compound, symmetry, system, measured, method, theoretical smallest direct gap [eV]
SnBa2O4, -, "(001) film, about 13 Å thick, with Sr for the outermost Ba", -, hybrid DFT (HSE06), 4.235
RuNbSb half-Heusler, -, -, -, SCAN, 1.751
Y2O3, R-3c, -, "Y2O3 (cubic, Ia-3): band gap 5.6 eV", PBE0@PBE, 7.060
CsO3Cl, Pmn21, -, -, DFT-PBE, 5.342